We ran HSE06 on LuO(OH) in Pmn21 and found that its energy of formation is -2.67 eV/atom.